formula, symmetry, case, theory, remark, result
diamond-cubic Ge, #227, "C_{i}, at the experimental lattice constant, q = 0, point group Cs", PBEsol, the ground state's spin is unsure, "bond length C-Ge (the shortest at the defect, 64-site cell, one k-point) 1.849 Å"
wurtzite AlN, -, "C_{N}-Ge_{Al}, q = +1, point group Cs", r2SCAN, -, bond length C-Ge (at the defect) 1.886 Å; net spin moment 1 μB